Task: estimate the DFT (LDA) result for Y4AsPSe3 [P-6m2] (remark: doubtful: the cell and its end members may not have kept one structure).
Answer: mixing enthalpy with respect to P-6m2 Y4As2Se3 and P-6m2 Y4P2Se3 -4.528 meV atom⁻¹